Simulation summary

The N_O–Hf_Al center in rhombohedral lanthanum aluminum oxide (minimum-energy configuration at every charge state) was studied in HSE (remark: rough, as the host's stress is far from linear; not checked against measurements), where its transition level above the valence band top at a hydrostatic volume change of -1.5% (+2/0) equals 1.386 eV, its transition level above the valence band top at a hydrostatic volume change of +1.5% (+2/0) equals 1.409 eV, its transition level above the valence band top at +2% biaxial strain in the (001) plane (+2/0) equals 1.408 eV, its transition level above the valence band top at -1% strain under uniaxial stress along [100] in the most favourable orientation (+2/0) equals 1.290 eV and its transition level above the valence band top at +1% strain under uniaxial stress along [100] in the most favourable orientation (+2/0) equals 1.377 eV.